{"compound": "reaction Ru(cymene)* → Ru* + cymene* on Ru(0001)", "system": "cymene: p-cymene", "method": "r²SCAN+rVV10//rev-vdW-DF2", "remark": "the same calculation in rev-vdW-DF2 missed its lab check; the saddle has no imaginary mode on a rigid slab", "activation barrier from the adsorbed reactant [eV]": 0.72}